compound; symmetry; case; method; density of states within about 0.2 eV of the Fermi level [states/eV per atom]; spin polarisation near the Fermi level [%]
CrMnAs2(0 1 0) surface; Pmc21, no. 26; 18.2 Å slab; DFT (PBEsol); 0.645; -6.53